Calculated properties

monoclinic RuHf2Si2 (space group C2/m); r2SCAN; Ru–Si nearest-neighbor distance: 2.32 Å; Hf–Si nearest-neighbor distance: 2.70 Å
Li3USn2Se6 (space group C2/m); r2SCAN; U–Se nearest-neighbor distance: 2.76 Å; Li–Se nearest-neighbor distance: 2.78 Å; Sn–Se nearest-neighbor distance: 2.97 Å
Cs2KAmCl6 (space group Fm-3m); r2SCAN+rVV10; Am–Cl nearest-neighbor distance: 2.68 Å; K–Cl nearest-neighbor distance: 2.92 Å; Cs–Cl nearest-neighbor distance: 3.96 Å
Na2MgIn (space group F-43m); r2SCAN; Na–In nearest-neighbor distance: 3.20 Å; Na–Mg nearest-neighbor distance: 3.20 Å
monoclinic C4H9Li2MoNO9 (space group C2/m); r2SCAN+U+rVV10; O–H nearest-neighbor distance: 0.97 Å; N–H nearest-neighbor distance: 1.02 Å; C–H nearest-neighbor distance: 1.09 Å; C–O nearest-neighbor distance: 1.24 Å; Mo–O nearest-neighbor distance: 1.74 Å; Li–O nearest-neighbor distance: 2.07 Å
FeNi5Al6 (space group Cmmm); r2SCAN; Fe–Al nearest-neighbor distance: 2.47 Å; Ni–Al nearest-neighbor distance: 2.47 Å
LaNiSn3 (space group Pmn21); r2SCAN; Ni–Sn nearest-neighbor distance: 2.50 Å; La–Ni nearest-neighbor distance: 3.16 Å
rhombohedral Th3LiCs3Te8 (space group R-3m); r2SCAN+rVV10; Th–Te nearest-neighbor distance: 3.11 Å; Li–Te nearest-neighbor distance: 3.18 Å; Cs–Te nearest-neighbor distance: 3.76 Å
monoclinic N2O4 (space group P2_1/c); r2SCAN+rVV10; N–O nearest-neighbor distance: 1.18 Å
Na2CuIrF7 (space group Imma); r2SCAN; Cu–F nearest-neighbor distance: 1.87 Å; Ir–F nearest-neighbor distance: 2.01 Å; Na–F nearest-neighbor distance: 2.22 Å
cubic Rh12Sc4P (space group Im-3m); r2SCAN; Rh–P nearest-neighbor distance: 2.19 Å; shortest Rh–Rh distance: 2.69 Å; Sc–Rh nearest-neighbor distance: 2.82 Å
triclinic MnCuCsBr6 (space group P1); r2SCAN+U+rVV10; Cu–Br nearest-neighbor distance: 2.41 Å; Mn–Br nearest-neighbor distance: 2.43 Å; Cs–Br nearest-neighbor distance: 3.56 Å
LaRu4Bi12 (space group Im-3); r2SCAN+rVV10; Ru–Bi nearest-neighbor distance: 2.70 Å; La–Bi nearest-neighbor distance: 3.60 Å
LiTlMnCl4 (space group P21/m); r2SCAN+U+rVV10; Li–Cl nearest-neighbor distance: 2.27 Å; Mn–Cl nearest-neighbor distance: 2.44 Å; Tl–Cl nearest-neighbor distance: 3.00 Å
Y2WCoSi2C (space group Cm); r2SCAN; Co–C nearest-neighbor distance: 1.83 Å; W–C nearest-neighbor distance: 1.93 Å; Co–Si nearest-neighbor distance: 2.33 Å; Y–C nearest-neighbor distance: 2.58 Å
tetragonal ZnCaSrBa (space group P4mm); r2SCAN; Ca–Zn nearest-neighbor distance: 3.22 Å; Sr–Zn nearest-neighbor distance: 3.39 Å; shortest Ba–Ba distance: 3.91 Å
triclinic Ba2As6O11 (space group P1); r2SCAN; As–O nearest-neighbor distance: 1.68 Å; Ba–O nearest-neighbor distance: 2.71 Å
Ba2PtAuZn6 (space group Fm-3m); r2SCAN; Pt–Zn nearest-neighbor distance: 2.43 Å; Au–Zn nearest-neighbor distance: 2.49 Å; Ba–Zn nearest-neighbor distance: 3.48 Å
tetragonal Sn3ZnBa (space group I4mm); r2SCAN; Zn–Sn nearest-neighbor distance: 2.69 Å; Ba–Sn nearest-neighbor distance: 3.71 Å
orthorhombic Pt5PdFe6 (space group Immm); r2SCAN; Fe–Pt nearest-neighbor distance: 2.67 Å; Fe–Pd nearest-neighbor distance: 2.68 Å
tetragonal V2PaScO8 (space group I-4); r2SCAN; V–O nearest-neighbor distance: 1.80 Å; Sc–O nearest-neighbor distance: 2.19 Å; Pa–O nearest-neighbor distance: 2.23 Å
monoclinic KLaC2O6 (space group C2/c); r2SCAN; C–O nearest-neighbor distance: 1.27 Å; La–O nearest-neighbor distance: 2.42 Å; K–O nearest-neighbor distance: 2.84 Å
orthorhombic Rh4Ce3Si4 (space group Immm); r2SCAN; shortest Si–Si distance: 2.36 Å; Rh–Si nearest-neighbor distance: 2.38 Å; Ce–Si nearest-neighbor distance: 3.10 Å
orthorhombic WSrON2 (space group Pca2_1); r2SCAN; W–N nearest-neighbor distance: 1.79 Å; W–O nearest-neighbor distance: 1.98 Å; Sr–O nearest-neighbor distance: 2.52 Å